DFT results

W₃Al [Pm3̄n] / GGA-PBEsol / density of states within about 0.2 eV of the Fermi level: 0.411 states/eV per atom / shear modulus (Hill average): 151.2 GPa / Young's modulus (Hill average): 381.7 GPa / elastic constant C11: 538.2 GPa / elastic constant C44: 124.0 GPa / Poisson's ratio (Hill average): 0.263